Co3Fe5 [Im-3m] by DFT (PBEsol) -> mean density of states in a window of roughly ±0.2 eV centred on EF 0.492 states/eV per atom, spin polarisation of the electronic states near the Fermi level -34.69 %, highest spin moment of any atom 2.654 μ_B
ordered Ta0.75Nb0.25C [P2/m] by DFT (PBE) -> mass density 12.63 g/cc, average nearest-neighbour interatomic distance 2.235 Å